interstitial Ga near the interface of amorphous HfO2 on amorphous In3GaZn2O8, 0.0 Å into the amorphous In3GaZn2O8 from interface 2, bonded to 4 O at charge +3, bonded to 1 Ga + 3 O at charge +1 by HSE06 hybrid DFT (remark: one site in one model; one charge is only metastable; includes a wider rearrangement of the stack; not converged with the cell's size; this method missed its lab check; includes rebonding) => Franck–Condon (vertical) transition level from charge +2 to +3, above Ev of a-In3GaZn2O8 0.92 eV, Franck-Condon shift in the final state of the +2 → +3 charge transition 3.16 eV, ΔQ between the relaxed geometries of charge states +3 and +2 25.1 amu^½ Å